DFT results

Calculations on a shorted capacitor of polar (Pca21) Hf0.5Zr0.5O2 (001) between Ag(111) electrodes (8 cation planes thick, ordered alloy, fcc Ag strained to fit the film, abrupt single-domain model, polarization counted from cubic fluorite, polarized from bottom to top, with one O moved from the film's outermost layer into the electrode at the top interface, one per 79 Å², neutral cell) with LDA on r2SCAN+rVV10 geometries (remark: the same calculation in r2SCAN+rVV10 missed its lab check; includes a change in the film far from the defect) yield an energy to move that O into the electrode of 3.82 eV. Calculations on a short-circuited Pd(110)/Hf0.5Zr0.5O2(001)/Pd(110) capacitor with a polar Pca2_1 film (8 cation planes thick, ordered alloy, fcc Pd strained to fit the film, abrupt single-domain model, polarization counted from cubic fluorite, polarized from bottom to top, with one O moved from the film's outermost layer into the electrode at the bottom interface, one per 79 Å², neutral cell) with LDA on r2SCAN+rVV10 geometries (remark: the same calculation in r2SCAN+rVV10 missed its lab check; an electrode reconstructed; the defect may be spread over several sites; includes a slide or shear of the stack) yield an energy to move that O into the electrode of 2.62 eV.